Calculated properties

At the r²SCAN level, an O atom (neighbours Ga at 1.78 Å (which has 4 O), Zn at 1.92 Å (4 O), Zn at 1.95 Å (5 O); 2.55 Å from the defect) at an O vacancy holding one H (charge -1; as H on metal; the missing O was bonded to 2 In, 1 Ga and 1 Zn; nearest metals Zn at 1.7 Å, Ga at 1.7 Å, In at 2.0 Å, In at 2.3 Å and Zn at 3.2 Å) in a-InGaZnO4 obtained at a quenching rate of 3 K ps⁻¹ (remark: not checked against measurements; a learned potential made the glass; it may ionize in a larger cell; metals trap two of the electrons, and in HSE06 such forms are almost never as stable as charge +1; without the cell's charged background, about 0.2 eV higher per unit of positive charge; with the core hole its sign may differ) shows an O 1s binding energy shift without final-state effects, relative to the O average in the defect-free film of -0.74 eV and an initial-state O 1s core-level binding energy shift relative to the same atom in the defect-free structure of -0.72 eV.